| formula | space group | theory | result |
|---|---|---|---|
| C$_4$H$_{10}$Cl$_2$N$_{10}$Zn | C2/c | r2SCAN+rVV10 | hole mass (at 17° from c) 14 m_e; hole mass (along b) 25 m_e; hole mass (at 17° from the normal to the bc plane) 36 m_e |
| C$_{15}$H$_{22}$O$_3$ | P1 | r2SCAN+rVV10 | hole mass (at 14° from b) 2.9 m_e; hole mass (at 14° from a) 6.1 m_e; hole mass (at 6° from the normal to the ab plane) 14 m_e |
| Na$_4$ThW$_4$O$_{16}$ | I4$_1$/a | r2SCAN meta-GGA | hole mass (in the ab plane) 18 m_e; hole mass (along c) 10 m_e |
| C$_{14}$H$_{15}$NO$_5$S | Cc | r2SCAN+rVV10 | hole mass (normal to the bc plane) 1.9 m_e; hole mass (along c) 7.2 m_e |
| Tl4Sn5S12 | P-1 | r2SCAN+rVV10 | hole mass (at 13° from c) 1.4 m_e; hole mass (at 10° from [1−10]) 2.4 m_e; hole mass (at 18° from [110]) 7.3 m_e |
| TbDyCl$_3$ | C2/m | r2SCAN+rVV10 | hole mass (along a) 1.6 m_e; hole mass (along b) 1.8 m_e |
| Sr$_2$VS$_4$ | Pnn2 | r2SCAN+rVV10 | hole mass (along c) 5.9 m_e; hole mass (along a) 7.3 m_e; hole mass (along b) 15 m_e |
| Sr2CuO2IBr | I4mm | r2SCAN+rVV10 | hole mass (in the ab plane) 0.41 m_e |
| CaTi(SO$_4$)$_3$ | R3c | r2SCAN meta-GGA | hole mass (in the ab plane) 21 m_e; hole mass (along c) 5.9 m_e |
| potassium zirconate | Pnma | r2SCAN meta-GGA | hole mass (along a) 1.6 m_e; hole mass (along c) 2.7 m_e; hole mass (along b) 46 m_e |
| TlMoCl5 | P-1 | r2SCAN+U+rVV10 | hole mass (at 2° from b) 0.77 m_e; hole mass (at 26° from a) 4.1 m_e; hole mass (at 4° from [10−1]) 9.1 m_e |
| Cs$_3$YSb$_2$ | Ibam | r2SCAN+rVV10 | hole mass (along c) 0.45 m_e; hole mass (along a) 0.59 m_e; hole mass (along b) 6.7 m_e |
| Rb$_3$Nd$_2$TmTe$_6$ | C2/m | r2SCAN+rVV10 | hole mass (along a) 0.39 m_e; hole mass (along b) 0.39 m_e; hole mass (normal to the ab plane) 2.4 m_e |
| C12H15ClN2O2S | P-1 | r2SCAN+rVV10 | hole mass (at 27° from the normal to the bc plane) 11 m_e; hole mass (at 11° from [111]) 14 m_e; hole mass (at 23° from [01−1]) 37 m_e |
| RbKP$_3$ | Fmmm | r2SCAN+rVV10 | hole mass (along b) 0.49 m_e; hole mass (along a) 0.78 m_e; hole mass (along c) 1.5 m_e |
| Na$_2$ZnCoF$_6$ | P2$_1$/c | r2SCAN+U | hole mass (at 7° from the normal to the ab plane) 18 m_e; hole mass (along b) 31 m_e; hole mass (at 7° from a) 36 m_e |